* MnHf(AsO4)2 (I-4m2, no. 119): r²SCAN+U incompressibility 166 GPa
* InTeS2 (R-3m, no. 166): r²SCAN+rVV10 absorption cross section per unit volume of a small sphere in water from 400 to 700 nm 20 μm²/μm³, absorption cross section per unit volume of a small sphere in water from 700 to 1350 nm 11 μm²/μm³